{"formula": "BeHfSi", "sg": "#194", "case": "(112̄0) slab, slab thickness = 5.5 Å", "xc": "GGA-PBEsol", "vacuum work function [eV]": 4.52}
{"formula": "Ca3Pd4Bi2", "sg": "C2/m", "case": "(001) surface, 8.9 Å film", "xc": "HSE06 hybrid DFT", "remark": "doubtful", "vacuum work function [eV]": 2.52}
{"formula": "Nb₂MoZn", "sg": "#123", "case": "(110) slab, slab thickness = 9.2 Å", "xc": "optB86b-vdW", "vacuum work function [eV]": 4.83}
{"formula": "MnRhNiAl", "sg": "#216", "case": "(110) slab, slab thickness = 6.2 Å", "xc": "r2SCAN meta-GGA", "vacuum work function [eV]": 4.61}
{"formula": "CaCu9Cd2", "sg": "P4/mbm", "case": "(100) surface, 12.4 Å film", "xc": "DFT-LDA", "vacuum work function [eV]": 4.45}
{"formula": "SnSi3C", "sg": "Imm2", "case": "(010) surface, 3.8 Å film", "xc": "HSE06 hybrid DFT", "vacuum work function [eV]": 4.45}
{"formula": "CuAl₅", "sg": "#47", "case": "(110) slab, slab thickness = 11.2 Å", "xc": "HSE06 hybrid DFT", "vacuum work function [eV]": 4.18}
{"formula": "TiAl", "sg": "I41/amd", "case": "(001) surface, 10.9 Å film", "xc": "r2SCAN meta-GGA", "vacuum work function [eV]": 4.17}